Mo(CO)6(a) → Mo(CO)5(a) + CO(a) on oxygen-precovered molybdenum (110) at 11.4 O nm⁻², supercell area of 1.75 nm²
functional: harmonic transition-state theory on RPBE//rev-vdW-DF2
remark: the layer has a lower arrangement that the search missed; the layer rearranges into a higher form than its reference, and a lower one may exist; may be too fast, as any rise to the separated fragments isn't counted
log10 γ (reaction probability per gas-phase collision with the surface, no blocking by the layer, 300 °C): -27.0